Relaxed structures from a DFT study of Ga on As's site near the interface of Al2O3 on cation-terminated In0.5Ga0.5As(001)

They can include metastable forms and reference structures, such as a clean host or a free molecule. Learned potentials proposed many of the starting structures, and made any amorphous part.

A periodic cell (Al58As47Ga29H2In28O98, charge +3, net moment 1 μB), relaxed in r2SCAN:
262
Lattice="11.849 0 0 0 11.7451 0 0.4268 0.5867 31.418" pbc="T T T"
In 0.473 0.136 0.022
Ga 9.114 3.151 0.092
O 7.89 10.625 0.131
Ga 2.65 3.326 0.202
In 11.462 6.618 0.267
In 6.147 0.089 0.449
Ga 2.926 9.196 0.849
Ga 8.989 9.3 0.821
As 4.395 4.749 1.515
As 7.666 1.838 1.666
As 10.276 4.734 1.663
As 7.55 7.483 1.729
As 1.697 1.685 1.828
As 1.573 7.495 1.842
As 10.567 10.807 1.887
As 4.443 10.653 2.009
In 0.069 3.247 3.103
In 5.949 3.301 3.072
Ga 9.043 0.405 3.212
Ga 3.136 6.105 3.174
Ga 8.902 6.1 3.225
In 6.027 8.98 3.259
In 0.115 9.156 3.307
Ga 3.034 0.374 3.386
As 1.724 4.657 4.617
As 7.668 10.56 4.604
As 4.481 1.834 4.715
As 10.338 1.868 4.711
As 7.55 4.658 4.699
As 4.368 7.613 4.727
As 10.322 7.604 4.655
As 1.71 10.59 4.805
In 6.072 0.276 6.096
Ga 3.069 3.258 6.146
In 0.132 6.158 6.072
Ga 9 9.114 6.104
In 11.918 0.366 6.17
Ga 8.956 3.257 6.175
In 6.002 6.162 6.168
Ga 3.055 9.103 6.208
As 7.622 1.748 7.623
As 1.696 1.833 7.638
As 4.405 4.7 7.648
As 10.375 4.725 7.59
As 1.677 7.615 7.619
As 7.637 7.656 7.589
As 4.448 10.593 7.598
As 10.342 10.574 7.597
Ga 3.074 0.33 9.034
Ga 9.012 6.177 9.032
Ga 9 0.292 9.073
In 6.024 3.222 9.084
In 11.942 3.296 9.131
Ga 3.052 6.178 9.084
In 6.041 9.13 9.051
In 11.928 9.098 9.062
As 4.415 1.764 10.548
As 7.669 4.707 10.5
As 4.465 7.61 10.499
As 1.693 10.599 10.461
As 7.618 10.582 10.533
As 10.371 1.754 10.551
As 10.327 7.644 10.553
As 1.671 4.824 10.659
Ga 3.062 9.119 11.862
In 6.075 0.344 12.016
In 11.975 0.269 12.012
Ga 3.036 3.231 11.993
Ga 9.001 3.237 11.988
In 6.095 6.172 11.983
Ga 8.911 9.061 11.995
In 11.795 6.197 12.183
As 4.427 10.517 13.298
As 4.522 4.63 13.397
Ga 1.931 7.592 13.412
As 10.301 10.516 13.401
As 1.657 1.805 13.471
As 7.674 1.818 13.477
As 7.616 7.61 13.542
As 10.3 4.631 13.599
Ga 3.045 11.941 14.71
Ga 9.015 0.29 14.939
Ga 3.226 6.036 14.94
In 5.956 9.14 14.897
In 5.987 3.147 15.043
In 11.829 3.089 15.1
Ga 8.967 6.125 15.078
In 11.508 8.971 15.119
As 1.58 10.509 16.09
As 2.029 4.358 16.232
As 4.573 1.303 16.28
As 7.444 10.766 16.293
As 4.493 7.554 16.429
As 7.662 4.509 16.524
As 10.434 1.451 16.596
As 10.326 7.363 16.751
Ga 2.855 9.025 17.534
Ga 8.745 9.122 17.51
Ga 3.198 2.632 17.688
In 6.484 6.428 17.804
Ga 8.928 2.774 18.039
In 0.604 11.997 18.133
O 1.497 7.832 18.187
In 1.639 5.765 18.256
In 6.144 0.347 18.359
O 7.369 8.175 18.407
O 1.658 2.04 18.615
O 7.875 1.486 18.95
O 4.362 3.348 18.938
O 2.913 10.149 18.95
H 9.666 3.712 19.019
O 8.707 10.199 19.127
O 3.369 6.013 19.528
O 4.368 0.756 19.583
Al 0.921 8.401 19.731
O 5.761 10.303 19.683
O 0.804 4.625 19.791
Al 4.634 4.823 19.812
O 6.064 5.869 19.792
Al 7.223 9.314 19.784
O 11.268 9.26 19.804
O 11.677 11.7 20.012
Al 1.189 2.914 20.1
Al 10.133 10.683 20.148
Al 4.039 10.822 20.109
Al 4.428 2.252 20.626
O 11.911 7.094 20.662
Al 8.036 1.493 20.781
O 11.486 2.511 20.805
O 6.311 2.235 20.908
O 2.314 8.36 20.854
O 9.599 0.534 21.118
O 2.646 2.93 21.095
Al 3.142 6.86 21.055
O 7.2 8.236 21.216
Al 0.489 5.539 21.267
O 4.778 4.042 21.39
Al 6.242 6.725 21.378
O 8.593 3.123 21.51
Al 10.895 8.427 21.456
O 9.516 9.666 21.509
Al 11.439 0.862 21.666
O 3.217 10.647 21.762
Al 10.322 3.306 21.938
Al 6.773 3.695 21.944
O 7.365 11.931 21.926
O 2.17 5.671 21.979
O 4.599 6.939 21.982
O 4.341 1.195 22.186
O 10.955 4.952 22.196
O 1.275 0.944 22.387
O 6.961 5.452 22.372
Al 2.168 9.292 22.398
Al 3.095 4.085 22.455
O 9.836 7.435 22.497
O 0.343 9.144 22.485
Al 8.428 8.61 22.563
Al 6.013 1.077 22.651
Al 8.997 11.48 22.823
Al 2.894 12.103 22.829
O 10.874 11.48 23.066
O 11.041 2.336 23.235
O 6.542 2.699 23.38
Al 10.274 6.054 23.489
O 1.613 3.774 23.596
O 2.874 8.102 23.568
O 4.177 4.757 23.712
O 8.527 9.997 23.744
Al 1.075 2.077 23.799
Al 3.808 6.565 23.845
Al 11.849 10.28 23.838
O 8.85 1.188 23.945
O 7.581 7.711 23.873
O 1.841 10.365 24.035
Al 7.268 6.008 24.074
O 8.957 5.196 24.245
O 6.191 0.463 24.4
O 2.82 1.312 24.357
O 11.761 6.383 24.415
Al 7.353 1.782 24.631
Al 1.188 5.13 24.731
O 5.298 6.815 24.741
Al 10.333 1.679 24.888
Al 2.424 8.985 25.052
O 12.112 1.455 25.23
O 2.636 5.97 25.246
Al 8.173 8.951 25.152
O 11.041 9.574 25.23
Al 5.063 4.627 25.251
O 6.817 4.783 25.263
O 6.364 9.553 25.431
O 9.482 7.581 25.564
Al 8.56 4.146 25.711
Al 11.416 7.792 25.7
O 10.259 3.363 25.767
Al 3.704 1.463 25.891
Al 5.413 8.16 25.908
Al 6.085 11.23 25.877
O 4.648 3.016 25.98
O 7.849 2.529 26.096
O 1.265 8.331 26.181
O 3.74 8.761 26.18
O 9.762 0.504 26.268
O 1.054 4.317 26.306
O 4.58 11.809 26.561
O 8.609 9.707 26.738
Al 10.299 10.516 26.706
Al 0.748 1.06 26.845
O 4.547 5.356 26.904
Al 2.636 5.115 27.025
O 11.162 6.582 27.043
O 2.404 1.498 27.131
Al 11.431 3.679 27.082
Al 9.396 6.656 27.063
O 6.602 7.47 27.087
O 12.102 11.186 27.063
O 6.953 12.061 27.222
O 8.76 5.036 27.261
Al 8.476 1.267 27.366
Al 2.612 8.115 27.569
Al 4.874 3.667 27.747
O 11.567 2.089 27.876
O 1.938 6.472 27.975
Al 5.62 6.33 28.119
Al 7.653 8.827 28.065
O 3.115 3.82 28.219
O 10.838 9.452 28.218
Al 12.128 6.222 28.44
O 4.188 7.581 28.375
Al 5.421 12.122 28.365
O 4.925 2.105 28.496
O 6.297 4.61 28.472
O 8.884 7.455 28.487
O 6.092 9.71 28.476
O 8.863 2.654 28.56
Al 12.217 10.431 28.621
Al 8.044 4.21 28.716
O 11.759 4.513 28.68
O 1.966 9.536 28.679
Al 3.093 1.961 28.759
O 9.238 12.033 28.81
Al 10.522 1.452 29.211
O 3.717 11.913 29.16
Al 5.197 8.564 29.432
Al 10.017 8.474 29.469
O 8.458 9.486 29.565
O 6.176 7.103 29.75
O 11.452 7.185 29.687
O 11.742 11.797 29.716
Al 3.027 10.476 29.755
Al 8.072 11.149 29.781
O 6.524 12.036 29.842
O 1.744 2.16 29.941
Al 0.638 3.555 30.007
O 8.339 4.746 30.438
O 10.902 2.695 30.579
O 4.176 9.379 30.587
H 4.16 3.297 30.686
O 1.479 4.674 31.071
O 10.495 8.824 31.195
O 2.14 10.79 31.249
In 6.97 6.214 31.415

A periodic cell (Al58As47Ga29H2In28O98, charge +4), relaxed in r2SCAN:
262
Lattice="11.849 0 0 0 11.7451 0 0.4268 0.5867 31.418" pbc="T T T"
In 0.471 0.139 0.008
Ga 9.112 3.152 0.087
O 7.883 10.627 0.128
Ga 2.634 3.329 0.191
In 11.464 6.613 0.261
In 6.142 0.093 0.44
Ga 2.92 9.196 0.844
Ga 8.98 9.298 0.805
As 4.379 4.752 1.511
As 7.654 1.845 1.661
As 10.27 4.738 1.662
As 7.541 7.482 1.724
As 1.686 1.685 1.831
As 1.562 7.497 1.844
As 10.553 10.816 1.885
As 4.435 10.657 2.003
In 0.06 3.253 3.102
In 5.932 3.305 3.063
Ga 9.027 0.421 3.204
Ga 3.124 6.109 3.172
Ga 8.891 6.103 3.222
In 6.017 8.986 3.251
In 0.098 9.16 3.297
Ga 3.023 0.368 3.384
As 1.718 4.655 4.616
As 7.661 10.565 4.593
As 4.47 1.832 4.706
As 10.331 1.869 4.707
As 7.541 4.656 4.69
As 4.364 7.613 4.721
As 10.307 7.607 4.654
As 1.699 10.583 4.799
In 6.06 0.279 6.091
Ga 3.062 3.254 6.141
In 0.122 6.16 6.062
Ga 8.987 9.127 6.101
In 11.903 0.363 6.162
Ga 8.944 3.262 6.17
In 5.994 6.163 6.159
Ga 3.044 9.101 6.201
As 7.619 1.744 7.615
As 1.689 1.821 7.625
As 4.403 4.695 7.636
As 10.368 4.724 7.58
As 1.669 7.612 7.61
As 7.629 7.654 7.581
As 4.438 10.587 7.59
As 10.337 10.57 7.596
Ga 3.062 0.325 9.028
Ga 9.008 6.183 9.023
In 6.035 9.133 9.045
Ga 8.995 0.297 9.072
In 6.017 3.22 9.076
In 11.926 3.281 9.112
Ga 3.044 6.17 9.065
In 11.914 9.086 9.06
As 4.405 1.754 10.534
As 7.666 4.71 10.482
As 4.446 7.607 10.494
As 1.672 10.597 10.456
As 7.62 10.571 10.524
As 10.365 1.755 10.551
As 1.672 4.796 10.625
As 10.33 7.628 10.56
Ga 3.069 9.15 11.847
In 6.067 0.342 11.995
In 11.971 0.28 12.02
Ga 3.029 3.223 11.983
Ga 8.996 3.257 11.981
In 6.098 6.177 11.972
Ga 8.912 9.056 11.995
In 11.804 6.146 12.157
Ga 1.987 7.488 13.319
As 4.423 10.521 13.299
As 7.637 1.844 13.441
As 4.518 4.635 13.38
As 10.247 10.569 13.39
As 1.642 1.825 13.477
As 7.606 7.62 13.536
As 10.303 4.627 13.607
Ga 3.061 11.983 14.7
Ga 8.979 0.379 14.943
In 5.947 9.144 14.907
In 6.006 3.187 15.04
Ga 3.233 6.004 14.957
In 11.759 3.028 15.148
Ga 8.962 6.141 15.068
In 11.377 9.164 15.241
As 1.585 10.556 16.092
As 1.992 4.339 16.221
As 4.586 1.338 16.267
As 7.427 10.782 16.282
As 4.486 7.556 16.441
As 7.689 4.526 16.522
As 10.456 1.333 16.633
As 10.312 7.39 16.755
Ga 2.827 9.03 17.515
Ga 8.726 9.147 17.522
Ga 3.207 2.651 17.689
In 6.504 6.425 17.813
Ga 8.982 2.703 18.017
O 1.51 7.832 18.193
In 1.672 5.749 18.255
In 6.147 0.356 18.352
O 7.346 8.196 18.402
In 1.101 11.716 18.447
O 1.712 1.993 18.651
O 7.871 1.473 18.95
O 4.375 3.358 18.937
O 2.821 10.279 18.935
H 9.652 3.691 18.998
O 8.698 10.206 19.142
O 3.384 6.018 19.526
O 4.364 0.762 19.577
Al 0.894 8.349 19.738
O 5.719 10.279 19.673
O 0.82 4.616 19.785
Al 4.649 4.827 19.818
O 6.075 5.876 19.796
Al 7.208 9.321 19.791
O 11.27 9.252 19.787
Al 1.196 2.903 20.105
Al 4.044 10.841 20.134
O 11.74 11.67 20.092
Al 10.149 10.692 20.152
Al 4.433 2.256 20.636
O 11.897 7.077 20.672
Al 8.043 1.489 20.778
O 11.494 2.509 20.809
O 2.318 8.367 20.825
O 6.312 2.228 20.911
O 9.616 0.533 21.107
O 2.655 2.929 21.104
Al 3.148 6.863 21.056
O 7.201 8.244 21.218
Al 0.493 5.519 21.269
O 4.786 4.042 21.392
Al 6.25 6.728 21.386
O 8.596 3.118 21.508
Al 10.889 8.427 21.463
O 9.529 9.669 21.511
Al 11.448 0.871 21.701
O 3.208 10.644 21.755
Al 10.323 3.301 21.936
Al 6.782 3.692 21.946
O 7.374 11.923 21.919
O 2.173 5.673 21.971
O 4.604 6.943 21.98
O 4.347 1.169 22.182
O 10.956 4.946 22.198
O 1.289 0.949 22.404
O 6.967 5.45 22.372
Al 2.163 9.287 22.389
Al 3.098 4.088 22.46
O 9.833 7.433 22.498
O 0.344 9.142 22.48
Al 8.43 8.612 22.566
Al 6.022 1.071 22.651
Al 9.002 11.478 22.826
Al 2.897 12.094 22.852
O 10.873 11.481 23.083
O 11.046 2.324 23.228
O 6.544 2.695 23.38
Al 10.276 6.051 23.489
O 1.614 3.782 23.596
O 2.87 8.099 23.555
O 4.179 4.76 23.714
O 8.529 9.996 23.745
Al 1.091 2.083 23.812
Al 11.853 10.278 23.84
O 8.85 1.19 23.941
Al 3.809 6.565 23.85
O 7.579 7.711 23.871
O 1.849 10.368 24.024
Al 7.275 6.006 24.075
O 8.961 5.194 24.244
O 6.196 0.459 24.399
O 2.832 1.319 24.366
O 11.763 6.386 24.412
Al 7.354 1.781 24.634
Al 1.19 5.136 24.735
O 5.299 6.814 24.744
Al 10.337 1.674 24.885
Al 2.427 8.984 25.045
O 12.117 1.463 25.235
O 2.638 5.976 25.247
Al 8.173 8.95 25.154
O 11.044 9.572 25.229
Al 5.067 4.632 25.253
O 6.821 4.783 25.264
O 6.366 9.552 25.433
O 9.481 7.581 25.561
Al 8.564 4.144 25.71
Al 11.416 7.793 25.698
O 10.262 3.361 25.761
Al 3.71 1.468 25.902
Al 5.415 8.16 25.91
Al 6.087 11.229 25.878
O 4.653 3.021 25.985
O 7.851 2.529 26.099
O 1.267 8.334 26.174
O 3.743 8.764 26.172
O 9.764 0.504 26.265
O 1.057 4.32 26.308
O 4.583 11.811 26.567
O 8.611 9.706 26.739
Al 10.3 10.516 26.706
Al 0.75 1.063 26.85
O 4.548 5.359 26.907
Al 2.639 5.118 27.029
O 11.163 6.585 27.04
O 2.406 1.502 27.138
Al 11.432 3.681 27.078
Al 9.396 6.656 27.061
O 6.606 7.471 27.088
O 12.102 11.189 27.062
O 6.954 12.061 27.222
O 8.766 5.033 27.259
Al 8.476 1.264 27.363
Al 2.614 8.119 27.564
Al 4.877 3.671 27.75
O 11.57 2.093 27.881
O 1.94 6.476 27.975
Al 5.621 6.332 28.118
Al 7.657 8.825 28.067
O 3.117 3.825 28.227
O 10.841 9.452 28.217
Al 12.13 6.225 28.435
O 4.191 7.589 28.369
Al 5.419 12.127 28.363
O 4.926 2.109 28.5
O 6.301 4.612 28.473
O 8.887 7.452 28.488
O 6.101 9.713 28.485
O 8.872 2.652 28.563
Al 12.217 10.432 28.618
Al 8.047 4.208 28.712
O 11.754 4.517 28.677
O 1.967 9.539 28.675
Al 3.094 1.966 28.763
O 9.235 12.029 28.806
Al 10.508 1.46 29.205
O 3.717 11.919 29.166
Al 5.197 8.567 29.432
Al 10.02 8.472 29.467
O 8.463 9.483 29.571
O 11.455 7.186 29.685
O 11.737 11.8 29.714
O 6.172 7.103 29.751
Al 3.026 10.479 29.752
Al 8.066 11.146 29.773
O 6.522 12.04 29.839
O 1.746 2.169 29.95
Al 0.63 3.559 30
O 8.339 4.747 30.436
O 10.898 2.697 30.581
O 4.172 9.379 30.587
H 4.156 3.295 30.695
O 1.464 4.68 31.072
O 10.495 8.818 31.198
O 2.135 10.791 31.247
In 6.968 6.209 31.406

A periodic cell (Al58As47Ga29H2In28O98, charge +2), relaxed in r2SCAN:
262
Lattice="11.849 0 0 0 11.7451 0 0.4268 0.5867 31.418" pbc="T T T"
In 0.476 0.129 0.039
In 6.545 5.633 0.005
Ga 9.115 3.15 0.095
O 7.895 10.619 0.135
Ga 2.665 3.326 0.219
In 11.463 6.619 0.271
In 6.153 0.085 0.456
Ga 8.996 9.297 0.836
Ga 2.93 9.192 0.852
As 4.408 4.751 1.516
As 7.675 1.832 1.667
As 10.28 4.729 1.661
As 7.557 7.481 1.734
As 1.706 1.682 1.821
As 1.579 7.493 1.84
As 10.574 10.803 1.88
As 4.446 10.65 2.01
In 0.079 3.241 3.103
In 5.959 3.298 3.076
Ga 9.055 0.39 3.217
Ga 3.143 6.104 3.176
Ga 8.913 6.098 3.229
In 6.032 8.978 3.266
In 0.121 9.155 3.309
Ga 3.04 0.379 3.389
As 1.726 4.661 4.615
As 7.671 10.558 4.61
As 4.488 1.837 4.719
As 10.342 1.87 4.71
As 7.556 4.66 4.701
As 4.369 7.617 4.73
As 10.335 7.602 4.651
As 1.714 10.594 4.805
In 6.078 0.273 6.1
Ga 3.071 3.264 6.149
In 0.139 6.157 6.082
Ga 9.011 9.1 6.103
In 11.924 0.368 6.173
Ga 8.963 3.253 6.18
In 6.006 6.162 6.172
Ga 3.059 9.107 6.215
As 1.694 1.846 7.643
As 7.619 1.756 7.627
As 10.376 4.728 7.598
As 1.677 7.621 7.627
As 7.639 7.661 7.587
As 4.448 10.604 7.602
As 10.338 10.581 7.595
As 4.401 4.709 7.654
Ga 3.07 0.336 9.04
Ga 9.006 6.175 9.039
In 6.047 9.128 9.046
Ga 8.997 0.291 9.077
In 6.021 3.227 9.09
In 11.947 3.306 9.149
Ga 3.058 6.19 9.101
In 11.931 9.112 9.067
As 7.658 4.712 10.512
As 4.473 7.63 10.495
As 10.312 7.662 10.549
As 1.694 10.61 10.466
As 7.605 10.597 10.534
As 4.405 1.779 10.553
As 10.365 1.759 10.556
As 1.666 4.846 10.68
Ga 3.033 9.089 11.875
In 6.058 0.344 12.021
In 11.967 0.263 12.017
Ga 3.031 3.241 12.008
Ga 8.989 3.233 11.997
In 6.078 6.177 11.991
Ga 8.899 9.076 11.998
In 11.778 6.231 12.195
As 4.412 10.517 13.295
As 4.505 4.644 13.417
As 10.306 10.503 13.417
As 1.648 1.804 13.478
As 7.661 1.811 13.487
Ga 1.894 7.646 13.453
As 7.607 7.613 13.546
As 10.29 4.638 13.599
Ga 3.029 11.924 14.713
Ga 9.014 0.279 14.939
Ga 3.185 6.073 14.934
In 5.945 9.145 14.891
In 5.966 3.137 15.042
In 11.826 3.1 15.093
Ga 8.956 6.121 15.085
In 11.536 8.867 15.06
As 1.548 10.491 16.076
As 2.026 4.361 16.235
As 4.556 1.29 16.286
As 7.444 10.757 16.296
As 4.486 7.562 16.433
As 7.641 4.501 16.525
As 10.422 1.465 16.589
As 10.317 7.352 16.757
Ga 2.846 9.036 17.524
Ga 8.744 9.111 17.502
Ga 3.186 2.641 17.674
In 6.467 6.428 17.795
Ga 8.91 2.78 18.031
In 0.582 12.006 18.111
O 1.496 7.834 18.19
In 1.625 5.769 18.25
In 6.138 12.083 18.341
O 7.371 8.162 18.41
O 1.654 2.034 18.616
O 7.866 1.483 18.948
O 4.354 3.341 18.94
H 9.65 3.705 19.024
O 2.898 10.14 18.96
O 8.706 10.189 19.128
O 3.363 6.007 19.529
O 4.372 0.746 19.592
Al 0.932 8.409 19.731
O 5.754 10.288 19.68
O 0.803 4.624 19.794
Al 4.629 4.819 19.807
O 6.06 5.864 19.792
Al 7.219 9.306 19.776
O 11.272 9.259 19.811
O 11.672 11.699 20.003
Al 1.188 2.912 20.095
Al 10.131 10.677 20.143
Al 4.035 10.813 20.105
Al 4.425 2.249 20.619
O 11.92 7.096 20.665
Al 8.034 1.491 20.774
O 11.487 2.507 20.808
O 6.309 2.236 20.912
O 2.319 8.358 20.862
O 9.598 0.531 21.117
O 2.642 2.926 21.097
Al 3.143 6.855 21.054
O 7.201 8.232 21.216
Al 0.492 5.538 21.267
O 4.773 4.042 21.388
Al 6.24 6.721 21.373
O 8.593 3.121 21.512
Al 10.901 8.427 21.456
O 9.52 9.665 21.512
Al 11.441 0.853 21.653
O 3.22 10.647 21.767
Al 10.323 3.302 21.939
Al 6.775 3.694 21.943
O 7.364 11.931 21.925
O 2.171 5.669 21.984
O 4.599 6.936 21.984
O 4.34 1.203 22.189
O 10.956 4.951 22.195
O 1.274 0.94 22.386
O 6.961 5.451 22.372
Al 2.172 9.291 22.403
Al 3.098 4.081 22.453
O 9.839 7.434 22.497
O 0.346 9.143 22.489
Al 6.014 1.081 22.647
Al 8.43 8.608 22.56
Al 8.999 11.478 22.817
Al 2.896 12.107 22.826
O 10.876 11.479 23.062
O 11.041 2.342 23.242
O 6.545 2.7 23.382
Al 10.276 6.051 23.488
O 1.615 3.771 23.597
O 2.877 8.102 23.572
O 4.179 4.755 23.713
O 8.528 9.996 23.742
Al 1.071 2.075 23.797
Al 3.81 6.562 23.842
Al 11.851 10.28 23.839
O 8.854 1.184 23.944
O 7.586 7.709 23.873
O 1.84 10.362 24.041
Al 7.268 6.007 24.073
O 8.959 5.195 24.245
O 6.193 0.462 24.397
O 2.819 1.309 24.357
O 11.762 6.38 24.416
Al 7.357 1.779 24.628
Al 1.19 5.126 24.73
O 5.3 6.817 24.738
Al 10.333 1.679 24.89
Al 2.424 8.983 25.055
O 12.112 1.45 25.229
O 2.637 5.968 25.245
Al 8.176 8.95 25.15
O 11.042 9.572 25.229
Al 5.065 4.623 25.25
O 6.818 4.783 25.263
O 6.365 9.552 25.428
O 9.486 7.58 25.565
Al 8.561 4.146 25.713
Al 11.417 7.79 25.701
O 10.261 3.365 25.771
Al 3.706 1.459 25.891
Al 5.415 8.159 25.908
Al 6.089 11.229 25.875
O 4.651 3.013 25.978
O 7.853 2.528 26.091
O 1.265 8.328 26.183
O 3.741 8.758 26.182
O 9.763 0.503 26.269
O 1.056 4.314 26.306
O 4.582 11.805 26.557
O 8.611 9.707 26.734
Al 10.301 10.515 26.707
Al 0.751 1.057 26.844
O 4.549 5.354 26.9
Al 2.638 5.112 27.025
O 11.164 6.577 27.045
O 2.407 1.495 27.13
Al 11.435 3.676 27.086
Al 9.398 6.655 27.065
O 6.604 7.467 27.083
O 12.107 11.182 27.062
O 6.957 12.061 27.219
O 8.757 5.038 27.261
Al 8.479 1.27 27.371
Al 2.615 8.112 27.573
Al 4.876 3.664 27.746
O 11.567 2.083 27.872
O 1.939 6.468 27.974
Al 5.622 6.328 28.12
Al 7.653 8.829 28.063
O 3.119 3.817 28.214
O 10.84 9.451 28.217
Al 12.13 6.218 28.444
O 4.19 7.576 28.375
Al 5.427 12.117 28.368
O 4.929 2.1 28.492
O 6.296 4.609 28.47
O 8.886 7.457 28.486
O 6.087 9.707 28.464
O 8.853 2.657 28.556
Al 12.222 10.427 28.621
Al 8.042 4.211 28.72
O 11.766 4.508 28.683
O 1.971 9.532 28.677
Al 3.095 1.958 28.76
O 9.246 12.037 28.814
Al 10.542 1.44 29.218
O 3.722 11.908 29.157
Al 5.2 8.562 29.43
Al 10.017 8.475 29.471
O 8.457 9.49 29.556
O 6.184 7.104 29.746
O 11.455 7.186 29.686
O 11.754 11.792 29.715
Al 3.031 10.474 29.757
Al 8.083 11.153 29.789
O 6.53 12.031 29.842
O 1.743 2.152 29.932
Al 0.647 3.552 30.015
O 8.341 4.748 30.438
O 10.905 2.693 30.575
O 4.182 9.377 30.584
H 4.159 3.3 30.68
O 1.492 4.67 31.072
O 10.494 8.824 31.192
O 2.143 10.784 31.247
